crystal  symmetry  method  remark  result
K2PbIn2O6  Cmcm, No. 63  r2SCAN meta-GGA  -  formation energy -1.62 eV per atom
(10-17)-oriented Y2SiTe surface  R-3m, No. 166  r2SCAN meta-GGA  -  work function 4.24 eV
(101)-oriented ErCoSi surface  Pnma, No. 62  r2SCAN meta-GGA  on (101), with the saddle 0.51 eV below the gas  barrier to splitting gaseous NH3 in r2SCAN 0.00 eV
Li2B  P-3m1  r2SCAN meta-GGA  -  volume 14.6 Å³ per atom
La3BiO7  Cmcm, No. 63  r2SCANh  -  volume 15.9 Å³ per atom
Mn2Sn3O8  C2/m  r2SCAN+U  -  volume 13.0 Å³ per atom
zirconium digermanide (ZrGe2)  Cmcm, No. 63  r2SCAN+rVV10  -  formation energy -0.67 eV per atom
(103)-oriented SrPd2Al5 surface  Immm, No. 71  r2SCAN meta-GGA  -  adsorption energy of F by r2SCAN -2.212 eV